compound & symmetry & functional & E$_f$ [eV per atom] \\
\hline
LaPa7O19 & R3m & HSEsol & -3.8 \\
Al1 C4 N14 Na1 O1 Si6 & P2$_1$, no. 4 & PBE0 & -0.8 \\
B12 Hf1 & Fm-3m, no. 225 & r2SCAN meta-GGA & -0.2 \\
Ag1 Cs1 Si1 Te3 & Cmme, no. 67 & r²SCAN+rVV10 & -0.4 \\
O1 Ta4 & C2/m, no. 12 & GGA-PBEsol & -0.8 \\
Ca1 Cu1 K1 Na1 O2 & I-4m2, no. 119 & r2SCAN meta-GGA & -1.4 \\
Cr1 Cu1 Pb1 S3 & Pnma, no. 62 & r²SCAN+rVV10 & -0.7 \\
Ga1 Se1 Sn1 & P-3m1, no. 164 & rev-vdW-DF2 & -0.3 \\
B1 Mg1 O3 Tl1 & P2$_1$3, no. 198 & r2SCAN meta-GGA & -2.3 \\
Cl1 F1 O2 Sb2 & P-1, no. 2 & rev-vdW-DF2 & -1.6 \\
Bi1 C4 F3 O12 Rb4 S1 Sr3 & Pmm2, no. 25 & rev-vdW-DF2 & -2.2 \\
Be1 Pt5 Rh2 Si1 Ti1 & I4mm, no. 107 & r2SCAN meta-GGA & -0.7 \\